Simulation summary

crystal & symmetry & theory & calculated smallest direct gap [eV] & experiment \\
\hline
LuPaO4 & P4/mmm & DFT-r2SCAN & 2.80 & - \\
Al2WO6 & P-31m & DFT-HSE06 & 4.29 & - \\
lutetium oxide chloride & R-3m & DFT-HSE06 & 6.30 & - \\
ReO3-type scandium(III) fluoride & - & r2SCAN+rVV10 & 7.54 & - \\
Ba$_3$MgS$_3$Cl$_2$ & Pnma & r2SCAN+rVV10 & 3.69 & - \\
β-CsBiS$_2$ & - & DFT-HSE06 & 2.53 & band gap 1.43 eV (β, CsSbS2 type) \\
aluminium antimonate & R32 & DFT-HSE06 & 3.74 & - \\
CdSb2S4 & C2/m & DFT-r2SCAN & 1.79 & - \\
Cu$_3$Ta$_7$O$_{19}$ & P6$_3$/m & DFT-HSE06 & 2.63 & - \\
YBi2O4I & P4/mmm & DFT-HSE06 & 2.76 & - \\
Cs$_2$Sn$_2$O$_3$ & Pmn2$_1$ & DFT-HSE06 & 3.52 & - \\
KNaLaTaO$_5$ & P4/nmm & DFT-r2SCAN & 4.20 & - \\